Simulation summary

[r²SCAN+rVV10] initially bare ZrO₂(1̄11) (monoclinic phase) + 3.0 HF/nm² adsorbed, lateral cell area of 1.33 nm² (remark: a rebuilt layer, which a real surface needn't reach; from a provisional projection): initial mean ICOHP of intact O–Zr backbonds, surface O later bonded to 1 added H = -6.47 eV, mean ICOHP of remaining oxygen–zirconium back bonds after the modification at surface O attached to 1 added H = -4.00 eV